Simulation summary

F atom transfer from adsorbed SiClF2 to the Si-terminated NiSi2(111) surface, leaving SiClF*
functional: RPBE//rev-vdW-DF2
remark: not checked against measurements
reaction energy (each species adsorbed separately): 0.25 eV

amorphous SiO2 surface with an OH density of 4.1 nm⁻², reaction O-H* + RuO4 → O-RuO3(OH)* at a full inhibitor layer of butanoic acid (bound by nPrCOOH + OH* → C4H7O2* + H2O; 3.4 per nm²), less one molecule per cell,, 1.45 nm² cell, gas at 10 Pa
functional: transition-state theory on HSE06-D3(BJ)//r2SCAN+rVV10
remark: not checked against measurements; one patch of a glass that a learned potential made; the slab has a lower form; with estimated vibrations
log10 of the rate constant of the reaction from the adsorbed state in s⁻¹ (250 °C): -0.3